Computed values

Hf3Ge2 [P4/mbm]
functional: PBE
cell volume per atom: 19.1 A^3/atom

PdCs2I6 [Fm-3m], neutral Pd vacancy (V_Pd), 36-atom cell
functional: HSE03
largest atomic spin magnetic moment: 0.270 μ_B

GeSi9C2 [P1]
functional: r²SCAN
N(E) within ~0.4 eV of EF: 0.087 states/eV per atom

VNbCO [R3m]
functional: r²SCAN
lattice constant a: 3.066 Å
cell parameter along the c axis: 15.34 Å

L12 Ag3Au [Pm-3m]
functional: PET-OMat-S (machine-learned potential)
mixing energy relative to Au and Ag in the Fm-3m structure: -55.22 meV/atom

AlBPN [I2_12_12_1]
functional: PBEsol
static k value: 19.4

InC [P6_3/mmc], (0001)-oriented surface, 7.5 Å film
functional: PBEsol
surface energy per unit area: 0.64 J m-2

MoTaSSe3 [P3m1]
functional: PBE+rVV10L
N(E) within ~0.4 eV of EF: 0.359 states/eV per atom

MoCrSi2 [P21], (001) surface, 14.1 Å film
functional: r²SCAN
calculated bandgap energy: 0.00 eV

Cu2HfSc [P4/mmm]
functional: PBEsol
lattice constant a: 3.194 Å
cell parameter along the c axis: 6.461 Å
D_calc: 8.829 g/cm3
mean nearest-neighbour (NN) spacing: 2.763 Å
minimum interatomic distance: 2.748 Å

ZnCd4Te5 [R3m]
functional: r²SCAN
calculated Eg (direct): 1.136 eV
measured: Cd0.8Zn0.2Te (alloy, F-43m): optical gap 1.57 eV (300 K, transmission cut-on energy, optical transmission)

Mg2BaN2, film with its surfaces parallel to the (110) planes, about 11 Å thick (on the ordered crystal's own axes)
functional: r²SCAN
remark: doubtful
workfunction: 2.36 eV

Ge4H, two-dimensional crystal, with Br for the outermost H
functional: r²SCAN
calculated bandgap energy: 0.24 eV

ZrSnS3Se [P3m1], Bi substituting for Sn, 1 in 4
functional: PET-OMat-S+D3(BJ) (machine-learned potential)
ΔE_sub: 1.21 eV

Sc3AlN4 [C2/m], (010) surface, 4.6 Å film
functional: r²SCAN
surface energy per unit area: 3.09 J m-2

ZnGa2S4, (101) film, about 9 Å thick (on the ordered crystal's own axes)
functional: PBE
CBM depth below vacuum: 4.15 eV